{"formula": "YZnNiGe2", "sg": "I-4m2, No. 119", "case": "Zr_{Y} center, 1 in 5", "xc": "optB88-vdW", "remark": "doubtful: it includes the strain energy of another functional's geometry", "substitution energy E_sub [eV]": 1.29}
{"formula": "delafossite YCuO2", "sg": "R-3m, No. 166", "case": "As_{O} center, 1 in 14", "xc": "DD-RSH-CAM", "net spin magnetization integrated over the cell [μ_B]": 1, "maximum spin magnetic moment on a single atom [μ_B]": 0.269}
{"formula": "Al3B4N6As", "sg": "R3m, No. 160", "xc": "MACE-MPA-0 (machine-learned potential)", "shear modulus (VRH average) [GPa]": 90.87, "Hill-averaged Young's modulus [GPa]": 239.3, "elastic constant C11 [GPa]": 341.0, "elastic constant C12 [GPa]": 189.6, "elastic constant C13 [GPa]": 115.6, "elastic constant C33 [GPa]": 433.8}
{"formula": "CdZnS2", "sg": "I-42d", "xc": "HSE12s", "theoretical Eg (direct) [eV]": 2.720}
{"formula": "SnGe6Se5Te2", "sg": "Imm2, No. 44", "xc": "GW (G0W0 from r2SCAN)", "remark": "doubtful", "theoretical Eg [eV]": 0.15}
{"formula": "In3S4", "sg": "I41/amd, No. 141", "case": "Ga_{In} center (6-fold site), 1 in 12", "xc": "DFT-PBEsol", "density of states N(E) averaged over approximately EF ± 0.4 eV [states/eV per atom]": 0.308}
{"formula": "CN", "sg": "Pnnm, No. 58", "case": "Be_{N} center, 12.5% Be", "xc": "DFT-r2SCAN", "theoretical widest band gap in the vicinity of the Fermi level [eV]": 2.585, "theoretical occupied-unoccupied gap [eV]": 0.000}
{"formula": "Ta4Nb2TiC7", "sg": "Cm, No. 8", "case": "Vac_{C}× center (site 7 of 7), 42-atom cell", "xc": "DFT-r2SCAN", "density of states N(E) averaged over approximately EF ± 0.4 eV [states/eV per atom]": 0.336}
{"formula": "Zn5SSe2Te2", "sg": "Cm", "xc": "DFT-r2SCAN", "V/N [Å^3/atom]": 24.2}
{"formula": "LaRu2GeP", "sg": "I4mm, No. 107", "xc": "SG4", "remark": "doubtful: it includes the strain energy of another functional's geometry", "E_form [eV atom⁻¹]": -0.94}
{"formula": "NbAu2", "sg": "P6/mmm, No. 191", "case": "Sb_{Nb} center, 16.7% Sb", "xc": "DFT-r2SCAN", "density of states N(E) averaged over approximately EF ± 0.4 eV [states/eV per atom]": 0.448}
{"formula": "Li3UO4", "sg": "I4/mmm, No. 139", "xc": "MACE-MPA-0 (machine-learned potential)", "E_form [eV atom⁻¹]": -2.72}
{"formula": "HgZn2S3", "sg": "P3m1, No. 156", "xc": "TM", "hole eff. mass (directional harmonic avg.) [m_e]": 0.327}
{"formula": "MnNiGe", "sg": "Pnma, No. 62", "xc": "PET-OMat-S (machine-learned potential)", "V/N [Å^3/atom]": 13.0}
{"formula": "ZrPo(10-10) surface", "sg": "P63/mmc, No. 194", "case": "16.3 Å film", "xc": "r2SCAN+SOC", "WF [eV]": 3.54}
{"formula": "MnPtCu2", "sg": "P4/mmm, No. 123", "xc": "DFT (LDA)", "density of states N(E) averaged over approximately EF ± 0.4 eV [states/eV per atom]": 0.516, "electron spin polarization in an energy window around EF [%]": -42.19, "maximum spin magnetic moment on a single atom [μ_B]": 3.699}
{"formula": "MgMnC2O6", "sg": "R-3, No. 148", "case": "S_{O} center, 1 in 18", "xc": "DFT-r2SCAN", "net spin magnetization integrated over the cell [μ_B]": 15, "maximum spin magnetic moment on a single atom [μ_B]": 4.483}
{"formula": "Ta8Ru(110) surface", "sg": "I4/mmm, No. 139", "case": "20.7 Å film", "xc": "DFT-r2SCAN", "density of states N(E) averaged over approximately EF ± 0.2 eV [states/eV per atom]": 0.924}
{"formula": "Rb2LiAs(010) surface", "sg": "Cmcm, No. 63", "case": "20.5 Å film", "xc": "PET-MAD-S 1.6+D3(BJ) (machine-learned potential)", "surface energy σ [J m⁻²]": 0.62}
{"formula": "Zr3Ru2Si4", "sg": "C2/m, No. 12", "case": "Vac_{Si}× center (9-fold site), 27-atom cell", "xc": "r2SCAN+rVV10", "density of states N(E) averaged over approximately EF ± 0.4 eV [states/eV per atom]": 0.501}
{"formula": "Pd4BiAs3", "sg": "Imm2", "case": "(010) surface, 18.0 Å film", "xc": "DFT-r2SCAN", "WF [eV]": 5.05}
{"formula": "Cs3RbBr4F4", "sg": "Amm2", "xc": "PET-MAD-S 1.6 (machine-learned potential)", "shear modulus (VRH average) [GPa]": 8.04, "Hill-averaged Young's modulus [GPa]": 21.35, "max. Γ phonon freq. (computed cell) [1/cm]": 291.2, "ΔH_mix relative to RbBrF (I4/mmm) and CsBrF (I4/mmm) [meV atom⁻¹]": 6.400, "Poisson's ratio (Voigt–Reuss–Hill average)": 0.328, "aggregate compressional wave velocity VP [km/s]": 2.785}
{"formula": "GeBiTe3", "sg": "P-31m, No. 162", "case": "freestanding sheet, 2 layers", "xc": "GW (G0W0 from r2SCAN)", "theoretical Eg [eV]": 1.53}
{"formula": "A15 V3Ni", "xc": "DFT-r2SCAN", "V/N [Å^3/atom]": 12.5}
{"formula": "WSi2C3", "sg": "P3m1, No. 156", "case": "Sn_{C} center (next to 1 Si and 3 W), 16.7% Sn", "xc": "DFT-r2SCAN", "unit-cell edge length a [angstrom]": 3.077, "cell parameter along the c axis [angstrom]": 9.129, "⟨d⟩ from the doped site to its 4 NNs [angstrom]": 2.858, "per-atom volume change ΔV/V0 [%]": 11.44}
{"formula": "Y4Pd3Cu", "sg": "Pmm2, No. 25", "case": "Sr_{Y} center (next to 7 Pd), 1 in 16", "xc": "r2SCAN+SOC", "density of states N(E) averaged over approximately EF ± 0.4 eV [states/eV per atom]": 0.642}
{"formula": "Ca3IrSn3", "sg": "P-1", "case": "neutral N interstitial, 28-atom cell, from the pure elements", "xc": "DFT-r2SCAN", "formation energy [eV]": 0.29}
{"formula": "YGe2NbO6(010) surface", "sg": "Amm2, No. 38", "case": "9.3 Å film", "xc": "SevenNet-l3i5+D3(BJ) (machine-learned potential)", "surface energy σ [J m⁻²]": 0.77}
{"formula": "Fe3Ga2", "sg": "R-3m, No. 166", "xc": "TM", "density of states N(E) averaged over approximately EF ± 0.4 eV [states/eV per atom]": 0.630, "electron spin polarization in an energy window around EF [%]": -31.19, "maximum spin magnetic moment on a single atom [μ_B]": 2.306}
{"formula": "GaAl3N3Sb", "case": "Vac_{Sb}× center in a sheet, 32-atom cell", "xc": "DFT-r2SCAN", "geometric thickness (center to center of the outermost atoms) [angstrom]": 10.35, "mean outward displacement of first-shell atoms from the defect site [angstrom]": 0.047, "maximum host-atom displacement Δr_max [angstrom]": 0.327}
{"formula": "Sr2Au3Al4Sb", "sg": "P-4m2", "xc": "DFT-PBEsol", "unit-cell edge length a [angstrom]": 4.488, "cell parameter along the c axis [angstrom]": 10.77}
{"formula": "LaTiO3 (lanthanum titanium trioxide)", "sg": "C2/m, No. 12", "case": "(100) facet, 13.1 Å film", "xc": "DFT-PBEsol", "density of states N(E) averaged over approximately EF ± 0.2 eV [states/eV per atom]": 0.239}